First-principles data

According to PET-OMat-S (machine-learned potential), Hf$_{2}$MoGe$_{2}$ [P4/mbm] (remark: without LO-TO splitting) has a top zone-centre optical mode of 276 cm^-1.
According to GGA-PBEsol, MgCdZn2O4 [R3m] (-1% uniaxial strain along [0001]) has an energy difference ΔE with respect to the unstrained lattice of 0.764 meV/atom and a σ$_{uniaxial}$ (tensile > 0) of -1.615 GPa.
At the r²SCAN level, Hf$_{3}$Nb$_{3}$Pt$_{2}$ [Pmm2] shows a Debye temperature Θ$_{D}$ from the average sound velocity of 322.6 K.
At the LDA+U level, Ga2O3 [P63/mmc] shows a computed band gap E$_{g}$ of 2.3 eV. In experiments on Ga2O3 (monoclinic, C2/m), the band gap is 4.9 eV.